When Nb substituting for Ta in TaIrCoAl (P4mm) (1 in 8) is calculated with HSE06 hybrid DFT, the substitution energy E<sub>sub</sub> is 0.1 eV.
We ran rev-vdW-DF2 on BaPdGeSi2 (I4mm) and found that its lowest zone-centre optic mode frequency (negative when imaginary) is 109.0 cm⁻¹.
When In<sub>2</sub>GeSTe<sub>2</sub> (No. 107) is calculated with r2SCAN+SOC, the density of states within about 0.2 eV of the Fermi energy is 0.438 states/eV per atom.
When Ti<sub>2</sub>FeIr (No. 123) is calculated with r2SCAN meta-GGA, the c<sub>12</sub> is 110.4 GPa, the c<sub>13</sub> is 125.7 GPa, the c<sub>33</sub> is 314.9 GPa, the c<sub>44</sub> is 89.60 GPa, the max. atomic spin moment m<sub>s</sub> is 1.767 Bohr magnetons and the ν (Hill average) is 0.285.
We ran vdW-DF-cx on Ni<sub>6</sub>AuZn<sub>5</sub> (No. 10) and found that its density of states within about 0.4 eV of the Fermi energy is 0.457 states/eV per atom.
We ran r2SCAN+D3(BJ) on a (101)-oriented ScHf<sub>4</sub>Rh<sub>5</sub> surface (No. 123) (t<sub>film</sub> = 12.6 Å) and found that its density of states within about 0.2 eV of the Fermi energy is 0.763 states/eV per atom.
We ran MACE-MPA-0 (machine-learned potential) on In<sub>8</sub>Ga (No. 139) (remark: doubtful: it relaxed to a cell whose proportions differ from the given one's by over 8%) and found that its atomic volume is 26 Å³/atom.
We ran r2SCAN meta-GGA on PtPd<sub>2</sub>Ge<sub>4</sub> (No. 2) and found that its a-axis lattice constant is 3.438 Å, its b-axis length is 6.317 Å, its c-axis length is 6.356 Å, its volumetric mass density is 9.677 g/cm^3, its avg. NN distance r<sub>NN</sub> is 2.511 Å and its average distance from Pt to its 6 nearest neighbors is 2.533 Å.
We ran r2SCAN+SOC on a neutral vacant Bi site (Va<sub>Bi</sub>) in In<sub>5</sub>Bi<sub>2</sub>Te (No. 42) (32 atoms/cell) and found that its density of states within about 0.4 eV of the Fermi energy is 0.418 states/eV per atom.
When a (110)-oriented SrMgLaIn surface (No. 216) (t<sub>film</sub> = 11.2 Å) is calculated with HSE06 hybrid DFT (remark: doubtful: it includes the strain energy of another functional's geometry), the surface energy is 0.7 J/m2.
We ran HSE06 hybrid DFT on neutral antisite Ni on the Cr sublattice (Ni<sub>Cr</sub>) in CrNi<sub>2</sub> (No. 139) (27 atoms/cell) and found that its density of states within about 0.4 eV of the Fermi energy is 0.715 states/eV per atom.
When a (100)-oriented MgLaY surface (No. 107) (t<sub>film</sub> = 3.7 Å) is calculated with r2SCAN meta-GGA, the calculated electronic band gap is 0.0 eV.
When Sr<sub>3</sub>HfFe<sub>2</sub>O<sub>9</sub> (No. 164) is calculated with GGA-PBEsol, the density of states within about 0.4 eV of the Fermi energy is 0.294 states/eV per atom, the spin polarization around the Fermi energy is -19.82 % and the max. atomic spin moment m<sub>s</sub> is 2.559 Bohr magnetons.
We ran PET-OMat-S (machine-learned potential) on Er<sub>2</sub>RuAu<sub>3</sub>Sn<sub>2</sub> (No. 115) (remark: doubtful: the cell and its end members may not have kept one structure) and found that its ErAu<sub>2</sub>Sn–ErRu<sub>2</sub>Sn mixing energy (Fm-3m endmembers as reference) is 114.8 meV/atom.
When a slab model of the (001) surface of ZrTaSi (film thickness ~7 Å, plane indexed on the ordered lattice, Ti replacing the outermost Zr atoms) is calculated with HSE06 hybrid DFT, the work function Φ is 3.9 eV.
We ran HSE06 hybrid DFT on K2NaBi (P63/mmc) and found that its calculated maximum gap around the Fermi energy is 0.443 eV and its calculated E<sub>LUMO</sub> − E<sub>HOMO</sub> is 0.443 eV.
We ran HSE06 hybrid DFT on the (001) surface of ullmannite-type IrSbSe (P213) (6.2 Å film) and found that its calculated electronic band gap is 0.9 eV.
When Nb substituting for Sn in ZrTi2SnS8 (P2/m) (1 in 4) is calculated with r2SCAN+D3(BJ)+SOC (remark: doubtful: it includes the strain energy of another functional's geometry), the substitution energy E<sub>sub</sub> is -2.2 eV.
When a Sr substitutional on Rb (Sr<sub>Rb</sub>) (6-fold site) in Rb<sub>3</sub>RhH<sub>6</sub> (No. 225) (substituted fraction x = 1/12) is calculated with GGA-PBEsol (remark: doubtful), the total spin magnetic moment of the cell is 0.407 Bohr magnetons and the max. atomic spin moment m<sub>s</sub> is 0.035 Bohr magnetons.
We ran r2SCAN+rVV10 on a neutral Ru-on-V antisite in VRu3Si2 (P4/mmm) (24-atom cell) and found that its density of states within about 0.4 eV of the Fermi energy is 0.336 states/eV per atom, its spin polarization around the Fermi energy is 13.82 %, its total spin magnetic moment of the cell is 1.491 Bohr magnetons and its max. atomic spin moment m<sub>s</sub> is 0.845 Bohr magnetons.
When Ti<sub>2</sub>WCo<sub>3</sub>Ge<sub>3</sub> (No. 38) is calculated with HSE06 hybrid DFT, the density of states within about 0.4 eV of the Fermi energy is 0.408 states/eV per atom, the spin polarization around the Fermi energy is 7.42 % and the max. atomic spin moment m<sub>s</sub> is 1.611 Bohr magnetons.
We ran r2SCAN meta-GGA on PbSrHfS4 (Cmmm) (remark: doubtful) and found that its direction-averaged hole mass m<sub>h</sub> (harmonic mean) is 1.012 m0.
When the (100) surface of MnFeCoNi (I-4m2) (6.9 Å film) is calculated with TASK, the net spin moment is 2.4 Bohr magnetons per atom.
When a Mg substitutional on Hf (Mg<sub>Hf</sub>) in 1T-HfS<sub>2</sub> (substituted fraction x = 1/9) is calculated with r2SCAN+rVV10, the substitution energy E<sub>sub</sub> is 4.2 eV.